At the HSE level, a Mn-on-Au substitution (MnAu) in tetragonal AuNa3O2 (space group P4_2/mnm) (sublattice concentration 1/8) shows a substitution energy of -1.07 eV.
According to HISS, Mn2Fe2Co (space group I4/mmm) has an average DOS within approximately ±0.4 eV of the Fermi level of 0.269 states/eV per atom, a spin polarisation of the electronic states near the Fermi level of -21.77 % and a highest spin moment of any atom of 3.713 Bohr magnetons.